{"compound": "(112̄0)-oriented Si₃CGe₂ surface", "space_group": "P3m1", "system": "3.6 Å film", "method": "PET-OMat-S (machine-learned potential)", "specific surface energy [J/m2]": 0.53}
{"compound": "(100)-oriented MoNi surface", "space_group": "P4/nmm", "system": "11.0 Å film", "method": "PET-OMat-S (machine-learned potential)", "specific surface energy [J/m2]": 2.44}
{"compound": "(100)-oriented TiSnO₄ surface", "space_group": "Pmn2₁", "system": "6.2 Å film", "method": "MACE-MPA-0 (machine-learned potential)", "specific surface energy [J/m2]": 1.19}
{"compound": "Ga3AlAs2Sb2", "space_group": "P3m1", "system": "(11-20) surface, 10.5 Å film", "method": "DFT (PBE)", "specific surface energy [J/m2]": 0.40}
{"compound": "(101̄0)-oriented Sc₂InAl₃N₆ surface", "space_group": "P31m", "system": "4.9 Å film", "method": "DFT (PBE)", "remark": "doubtful: it includes the strain energy of another functional's geometry", "specific surface energy [J/m2]": 1.55}
{"compound": "(110)-oriented chalcopyrite AgGaSe₂ surface", "space_group": "I4̄2d", "system": "4.3 Å film", "method": "DFT (PBEsol)", "specific surface energy [J/m2]": 0.35}
{"compound": "(100)-oriented TiWO₄ surface", "space_group": "P4̄2₁m", "system": "9.6 Å film", "method": "DFT (PBE)", "specific surface energy [J/m2]": 0.76}
{"compound": "(112̄0)-oriented layered LiNbO₂ surface", "system": "7.2 Å film", "method": "DFT (LDA)", "specific surface energy [J/m2]": 2.70}
{"compound": "TiVSi2", "space_group": "Immm", "system": "(100) surface, 6.8 Å film", "method": "DFT (r2SCAN)", "remark": "doubtful: it includes the strain energy of another functional's geometry", "specific surface energy [J/m2]": 1.88}
{"compound": "(001)-oriented Ni₃Bi₄ surface", "space_group": "C2/m", "system": "16.3 Å film", "method": "MACE-MPA-0 (machine-learned potential)", "specific surface energy [J/m2]": 0.20}
{"compound": "ZrTiSi2", "space_group": "P21/m", "system": "(010) surface, 5.6 Å film", "method": "MACE-MPA-0 (machine-learned potential)", "specific surface energy [J/m2]": 1.86}
{"compound": "(110)-oriented AlN surface", "space_group": "F4̄3m", "system": "7.7 Å film", "method": "DFT (r2SCAN)", "remark": "doubtful: it includes the strain energy of another functional's geometry", "specific surface energy [J/m2]": 2.53}